Simulation summary

Formula  Symmetry  Functional  Result
Ba2AlSn2  Ibam, orthorhombic  r2SCAN  absolute value of eQV_zz/h at the aluminum nucleus 4.17 MHz; highest ν_NQR(Al) 1.24 MHz; electric field gradient Vzz at Sn 5.21 ×10²¹ V/m²; tin electric field gradient (EFG) asymmetry parameter 0.51
CuZn2AsO6  C2/c, monoclinic  r2SCAN  absolute value of eQV_zz/h at the zinc nucleus 9.78 MHz; highest ν_NQR(Zn) 2.83 MHz; electric field gradient Vzz at As 6.13 ×10²¹ V/m²; arsenic electric field gradient (EFG) asymmetry parameter 0.07; absolute value of eQV_zz/h at the arsenic nucleus 46.1 MHz; highest ν_NQR(As) 23.1 MHz
CaAl2Ge2  P-3m1  r2SCAN  absolute value of eQV_zz/h at the aluminum nucleus 1.08 MHz; highest ν_NQR(Al) 0.324 MHz; electric field gradient Vzz at Ge 0.46 ×10²¹ V/m²; germanium electric field gradient (EFG) asymmetry parameter 0.00; absolute value of eQV_zz/h at the germanium nucleus 2.19 MHz; highest ν_NQR(Ge) 0.366 MHz
RbLuMnS3  Cmcm, orthorhombic  r²SCAN+rVV10  absolute value of eQV_zz/h at the lutetium nucleus 818 MHz; highest ν_NQR(Lu) 171 MHz; electric field gradient Vzz at Mn -3.88 ×10²¹ V/m²; manganese electric field gradient (EFG) asymmetry parameter 0.19; absolute value of eQV_zz/h at the manganese nucleus 31.0 MHz; highest ν_NQR(Mn) 9.22 MHz
C10H4ClNO2S2  Pnma, orthorhombic  r²SCAN+rVV10  absolute value of eQV_zz/h at the chlorine nucleus 12.9 MHz; highest ν_NQR(Cl) 6.74 MHz
Sr2GaSbS5  Cmc21  r2SCAN  absolute value of eQV_zz/h at the antimony nucleus 228 MHz; highest ν_NQR(Sb) 68.4 MHz
SrCaAl2Si2  P-3m1, trigonal  r2SCAN  absolute value of eQV_zz/h at the calcium nucleus 0.517 MHz; highest ν_NQR(Ca) 0.111 MHz; electric field gradient Vzz at Al 0.43 ×10²¹ V/m²; aluminum electric field gradient (EFG) asymmetry parameter 0.00; absolute value of eQV_zz/h at the aluminum nucleus 1.54 MHz; highest ν_NQR(Al) 0.462 MHz
Mg2PdSn2  I41/amd  r2SCAN  absolute value of eQV_zz/h at the palladium nucleus 19.9 MHz; highest ν_NQR(Pd) 5.97 MHz; electric field gradient Vzz at Sn 17.1 ×10²¹ V/m²; tin electric field gradient (EFG) asymmetry parameter 0.33
LaYRu2Ga2  P-3m1  r2SCAN  absolute value of eQV_zz/h at the gallium nucleus 57.4 MHz; highest ν_NQR(Ga) 28.7 MHz
MnNi2AgN  P4/mmm, tetragonal  r2SCAN  absolute value of eQV_zz/h at the nitrogen nucleus 1.13 MHz; highest ν_NQR(N) 0.850 MHz
CaIr4In2Sn4  I-42m, tetragonal  r2SCAN  absolute value of eQV_zz/h at the indium nucleus 457 MHz; highest ν_NQR(In) 73.6 MHz; electric field gradient Vzz at Sn -31.5 ×10²¹ V/m²; tin electric field gradient (EFG) asymmetry parameter 0.01
CaLaY2  P4mm, tetragonal  r2SCAN  absolute value of eQV_zz/h at the lanthanum nucleus 12.2 MHz; highest ν_NQR(La) 2.62 MHz
NaCuS2  Pnnm, orthorhombic  r2SCAN  absolute value of eQV_zz/h at the copper nucleus 25.2 MHz; highest ν_NQR(Cu) 12.8 MHz; electric field gradient Vzz at S -14.2 ×10²¹ V/m²; sulfur electric field gradient (EFG) asymmetry parameter 0.22; absolute value of eQV_zz/h at the sulfur nucleus 23.9 MHz; highest ν_NQR(S) 12.0 MHz
Rb2KBiBr6  P2_1/c, monoclinic  r²SCAN+rVV10  absolute value of eQV_zz/h at the potassium nucleus 0.903 MHz; highest ν_NQR(K) 0.456 MHz; electric field gradient Vzz at Bi 3.23 ×10²¹ V/m²; bismuth electric field gradient (EFG) asymmetry parameter 0.47; absolute value of eQV_zz/h at the bismuth nucleus 33.0 MHz; highest ν_NQR(Bi) 5.40 MHz
C14H11ClN2O  P-1  r²SCAN+rVV10  absolute value of eQV_zz/h at the chlorine nucleus 68.9 MHz; highest ν_NQR(Cl) 34.5 MHz
Ba4La2Cu6O13  Fmmm  r²SCAN+U  absolute value of eQV_zz/h at the lanthanum nucleus 54.1 MHz; highest ν_NQR(La) 11.5 MHz
K2B2Se7  C2/c, monoclinic  r²SCAN+rVV10  absolute value of eQV_zz/h at the boron nucleus 0.224 MHz; highest ν_NQR(B) 0.124 MHz
Ca2MgRhO6  C2/m  r2SCAN  absolute value of eQV_zz/h at the magnesium nucleus 1.64 MHz; highest ν_NQR(Mg) 0.475 MHz; electric field gradient Vzz at Rh -1.28 ×10²¹ V/m²; rhodium electric field gradient (EFG) asymmetry parameter 0.33
Rh8InSb2  Immm, orthorhombic  r2SCAN  absolute value of eQV_zz/h at the antimony nucleus 61.7 MHz; highest ν_NQR(Sb) 18.0 MHz
C10H20Cl2N2O2Si2  P2_1/c, monoclinic  r²SCAN+rVV10  absolute value of eQV_zz/h at the chlorine nucleus 24.1 MHz; highest ν_NQR(Cl) 12.1 MHz
Tl2CuVCl6  P-3m1, trigonal  r²SCAN+U+rVV10  absolute value of eQV_zz/h at the chlorine nucleus 13.3 MHz; highest ν_NQR(Cl) 7.39 MHz
Pd3VTe4  R3m, rhombohedral  r²SCAN+rVV10  absolute value of eQV_zz/h at the vanadium nucleus 4.53 MHz; highest ν_NQR(V) 0.970 MHz
Zr4Pd7Ga6  Im-3m, cubic  r2SCAN  absolute value of eQV_zz/h at the gallium nucleus 9.12 MHz; highest ν_NQR(Ga) 4.56 MHz
BaMgAg2In  I-4m2, tetragonal  r2SCAN  absolute value of eQV_zz/h at the indium nucleus 102 MHz; highest ν_NQR(In) 17.0 MHz